Computed values

According to HSE06 hybrid DFT, the ZnBa2SbP (10-1) surface (space group P21/m, No. 11) (terminated by Sb over Ba, from the bulk band edges) has an electron affinity of 2.36 eV.
According to r2SCAN with HSE06 band edges, a vacant Se site in Ca3SeS2 (space group P-3m1, No. 164) (remark: further charges may be stable) has a unpaired electrons (charge +2) of 0.00, a unpaired electrons (charge +1) of 1 and a unpaired electrons (charge 0) of 0.00.